{"compound": "orthorhombic titanium tungsten oxide Ti3W2O12", "space_group": "Pbcn", "system": "(001) face", "method": "DFT-r2SCAN", "surface energy γ [J/m²]": 0.57}
{"compound": "Zn11SiSb9As", "space_group": "P1", "system": "temperature: 600, bands: hse06, carriers: holes, doping: 19", "method": "AMSET without the carriers' screening of phonons (r2SCAN's bands fitted to HSE06's, with spin-orbit coupling)", "fraction of hole scattering due to polar phonons in the pure crystal at 600 K [%]": 90, "polar optical phonon scattering rate of holes in the pure crystal at 600 K [per ps]": 30.4, "AMSET electrical conductivity at 600 K for a hole concentration of 10¹⁹ cm⁻³ [S/cm]": 183, "Seebeck coefficient calculated with AMSET at 600 K and a hole concentration of 10¹⁹ cm⁻³ [uV/K]": 301}